{"formula": "Nb3W on amorphous HfO2", "xc": "DFT (r2SCAN)", "remark": "a learned potential made the glass", "work function of the parted electrode [eV]": 3.81, "unrelaxed work of separation [J/m²]": 3.20}
{"formula": "a-Al2O3–MgMo interface", "xc": "DFT (r2SCAN)", "remark": "a learned potential made the glass", "work function of the parted electrode [eV]": 3.39, "unrelaxed work of separation [J/m²]": 1.57}
{"formula": "a-Al2O3–Hf interface", "xc": "DFT (r2SCAN)", "remark": "a learned potential made the glass", "work function of the parted electrode [eV]": 3.46, "unrelaxed work of separation [J/m²]": 3.57}
{"formula": "a-ZrO2–AlTa interface", "xc": "DFT (r2SCAN)", "remark": "a learned potential made the glass", "work function of the parted electrode [eV]": 4.18, "unrelaxed work of separation [J/m²]": 2.38}
{"formula": "a-HfO2–TaTc interface", "xc": "DFT (r2SCAN)", "remark": "a learned potential made the glass", "work function of the parted electrode [eV]": 4.05, "unrelaxed work of separation [J/m²]": 3.02}
{"formula": "a-ZrO2–Ti interface", "xc": "DFT (r2SCAN)", "remark": "a learned potential made the glass", "work function of the parted electrode [eV]": 3.74, "unrelaxed work of separation [J/m²]": 4.97}
{"formula": "a-HfO2–Os3Mo interface", "xc": "DFT (r2SCAN)", "remark": "a learned potential made the glass", "work function of the parted electrode [eV]": 4.44, "unrelaxed work of separation [J/m²]": 2.59}
{"formula": "a-ZrO2–CoGa interface", "xc": "DFT (r2SCAN)", "remark": "a learned potential made the glass", "work function of the parted electrode [eV]": 4.30, "unrelaxed work of separation [J/m²]": 1.00}
{"formula": "a-ZrO2–Hf3Sb interface", "xc": "DFT (r2SCAN)", "remark": "a learned potential made the glass", "work function of the parted electrode [eV]": 3.51, "unrelaxed work of separation [J/m²]": 2.82}
{"formula": "a-Al2O3–CuIr interface", "xc": "DFT (r2SCAN)", "remark": "a learned potential made the glass", "work function of the parted electrode [eV]": 4.39, "unrelaxed work of separation [J/m²]": 1.47}
{"formula": "a-Al2O3–MgRe interface", "xc": "DFT (r2SCAN)", "remark": "a learned potential made the glass", "work function of the parted electrode [eV]": 3.41, "unrelaxed work of separation [J/m²]": 1.73}
{"formula": "a-HfO2–PbW interface", "xc": "DFT (r2SCAN)", "remark": "a learned potential made the glass", "work function of the parted electrode [eV]": 3.99, "unrelaxed work of separation [J/m²]": 0.340}
{"formula": "Co3Ni on amorphous Al2O3", "xc": "DFT (r2SCAN)", "remark": "a learned potential made the glass", "work function of the parted electrode [eV]": 4.41, "unrelaxed work of separation [J/m²]": 1.69}
{"formula": "Al3Cd on amorphous HfO2", "xc": "DFT (r2SCAN)", "remark": "a learned potential made the glass", "work function of the parted electrode [eV]": 4.13, "unrelaxed work of separation [J/m²]": 2.01}
{"formula": "a-HfSiO4–La3Hf interface", "xc": "DFT (r2SCAN)", "remark": "a learned potential made the glass", "work function of the parted electrode [eV]": 2.66}
{"formula": "Ni3Ti on amorphous ZrO2", "xc": "DFT (r2SCAN)", "remark": "a learned potential made the glass", "work function of the parted electrode [eV]": 4.01, "unrelaxed work of separation [J/m²]": 2.94}
{"formula": "a-ZrO2–Hf3Mo interface", "xc": "DFT (r2SCAN)", "remark": "a learned potential made the glass", "work function of the parted electrode [eV]": 3.57, "unrelaxed work of separation [J/m²]": 4.22}
{"formula": "a-ZrO2–Ru3Cr interface", "xc": "DFT (r2SCAN)", "remark": "a learned potential made the glass", "work function of the parted electrode [eV]": 4.41, "unrelaxed work of separation [J/m²]": 2.40}
{"formula": "a-ZrO2–Ta3Ag interface", "xc": "DFT (r2SCAN)", "remark": "a learned potential made the glass", "work function of the parted electrode [eV]": 3.93, "unrelaxed work of separation [J/m²]": 2.00}
{"formula": "a-HfO2–NiTa interface", "xc": "DFT (r2SCAN)", "remark": "a learned potential made the glass", "work function of the parted electrode [eV]": 4.19, "unrelaxed work of separation [J/m²]": 2.97}
{"formula": "a-Al2O3–Ru3Mo interface", "xc": "DFT (r2SCAN)", "remark": "a learned potential made the glass", "work function of the parted electrode [eV]": 4.30, "unrelaxed work of separation [J/m²]": 1.94}
{"formula": "a-ZrO2–W3Tc interface", "xc": "DFT (r2SCAN)", "remark": "a learned potential made the glass", "work function of the parted electrode [eV]": 4.24, "unrelaxed work of separation [J/m²]": 2.97}
{"formula": "a-Al2O3–ReSi3 interface", "xc": "DFT (r2SCAN)", "remark": "a learned potential made the glass", "work function of the parted electrode [eV]": 4.81, "unrelaxed work of separation [J/m²]": 1.48}
{"formula": "a-HfO2–Lu interface", "xc": "DFT (r2SCAN)", "remark": "a learned potential made the glass", "work function of the parted electrode [eV]": 3.12, "unrelaxed work of separation [J/m²]": 4.31}
{"formula": "Ta3Zn on amorphous Al2O3", "xc": "DFT (r2SCAN)", "remark": "a learned potential made the glass", "work function of the parted electrode [eV]": 4.01, "unrelaxed work of separation [J/m²]": 1.92}
{"formula": "a-ZrO2–Cu3Tc interface", "xc": "DFT (r2SCAN)", "remark": "a learned potential made the glass", "work function of the parted electrode [eV]": 4.22, "unrelaxed work of separation [J/m²]": 1.28}
{"formula": "Ba3Ir on amorphous Al2O3", "xc": "DFT (r2SCAN)", "remark": "a learned potential made the glass", "work function of the parted electrode [eV]": 2.29}
{"formula": "Ta3Cu on amorphous ZrO2", "xc": "DFT (r2SCAN)", "remark": "a learned potential made the glass", "work function of the parted electrode [eV]": 4.07, "unrelaxed work of separation [J/m²]": 3.24}
{"formula": "TiSi3 on amorphous Al2O3", "xc": "DFT (r2SCAN)", "remark": "a learned potential made the glass", "work function of the parted electrode [eV]": 4.48, "unrelaxed work of separation [J/m²]": 1.37}
{"formula": "a-HfO2–W3Zr interface", "xc": "DFT (r2SCAN)", "remark": "a learned potential made the glass", "work function of the parted electrode [eV]": 3.63, "unrelaxed work of separation [J/m²]": 3.17}
{"formula": "a-HfO2–Ga3Y interface", "xc": "DFT (r2SCAN)", "remark": "a learned potential made the glass", "work function of the parted electrode [eV]": 3.06, "unrelaxed work of separation [J/m²]": 1.89}
{"formula": "a-HfO2–Zn interface", "xc": "DFT (r2SCAN)", "remark": "a learned potential made the glass", "work function of the parted electrode [eV]": 4.16, "unrelaxed work of separation [J/m²]": 0.869}